Calculated properties

| Formula | Space group | System | Functional | Calculated band gap [eV] |
|---|---|---|---|---|
| Zr4Pd4In2BiSb | I-4 | +1.5% biaxial strain in the (001) plane, other dimensions held | hybrid DFT (HSE06) | 0.60 |